Simulation summary

fcc copper, Hf substitutional, 1/27 substitution | DFT (r2SCAN) | electronic density of states near the Fermi level (within about 0.4 eV): 0.322 states/eV per atom
ordered W0.5Mo0.5N [Pmm2, No. 25] | vdW-DF-cx | electronic density of states near the Fermi level (within about 0.4 eV): 0.533 states/eV per atom
CoNi3Si8 [Cmmm], neutral N interstitial, 24-atom cell | DFT-PBEsol | electronic density of states near the Fermi level (within about 0.4 eV): 0.197 states/eV per atom
ordered Zr0.5Ti0.5C [P4/mmm, No. 123] | DFT (r2SCAN) | electronic density of states near the Fermi level (within about 0.4 eV): 0.141 states/eV per atom
Ru5Ni [Pmn21] | r²SCAN+rVV10 | electronic density of states near the Fermi level (within about 0.4 eV): 1.004 states/eV per atom
tetragonal Bi2Pd, Sn on the Bi site, -1.2% biaxial strain in the (001) plane, 1/18 doping | r²SCAN+D3(BJ)-ATM | electronic density of states near the Fermi level (within about 0.4 eV): 0.385 states/eV per atom
hexagonal vanadium disilicide, Ge on the Si site, 5.56% Ge doping | DFT (r2SCAN) | electronic density of states near the Fermi level (within about 0.4 eV): 0.439 states/eV per atom
TaCo2 [R-3m, No. 166], neutral Ta antisite on the Co site (site 1 of 2), +1% biaxial strain in the (111) plane, 24-atom supercell | DFT-PBEsol | electronic density of states near the Fermi level (within about 0.4 eV): 1.307 states/eV per atom
Ru3CoAl6 [P3m1, No. 156], neutral Al vacancy (site 2 of 6), supercell of 30 atoms | DFT-PBEsol | electronic density of states near the Fermi level (within about 0.4 eV): 0.653 states/eV per atom
rocksalt zinc telluride | LDA (VWN) (remark: doubtful) | electronic density of states near the Fermi level (within about 0.4 eV): 0.438 states/eV per atom
tungsten [Im-3m, No. 229] | DFT-PBEsol | electronic density of states near the Fermi level (within about 0.4 eV): 0.487 states/eV per atom
EuCd2As2 [P-3m1, No. 164] | LDA+U | electronic density of states near the Fermi level (within about 0.4 eV): 0.034 states/eV per atom | spin polarisation in the vicinity of the Fermi level: 51.83 % | maximum site-projected spin moment: 6.746 Bohr magnetons
Ge2SiC [Pmn21, No. 31] | DFT-PBEsol | electronic density of states near the Fermi level (within about 0.4 eV): 0.247 states/eV per atom
ZnSnAs2 [R3m] | DFT (r2SCAN) | electronic density of states near the Fermi level (within about 0.4 eV): 0.059 states/eV per atom
ordered MgAl0.5In0.5 [P2/m, No. 10], Si on the Al site, 1/8 substitution | r²SCAN+rVV10 | electronic density of states near the Fermi level (within about 0.4 eV): 0.383 states/eV per atom
LiPt2 [Fd-3m, No. 227], Bi on the Li site, 25% Bi doping | DFT-PBE | electronic density of states near the Fermi level (within about 0.4 eV): 0.499 states/eV per atom